Calculations on Ga5N2P3 (Imm2) with rev-vdW-DF2 (remark: doubtful: it includes the strain energy of another functional's geometry) yield an E_form of -0.32 eV atom⁻¹. Calculations on Cd2SnSe3S (Cm) with PET-OMat-S (machine-learned potential) yield an E_form of -0.50 eV atom⁻¹. With vdW-DF3-opt2, we obtain for N2Ta3 (R-3c) an E_form of -1.11 eV atom⁻¹. Calculations on HI2K (I4/mcm) with MACE-MPA-0 (machine-learned potential) yield an E_form of -0.89 eV atom⁻¹.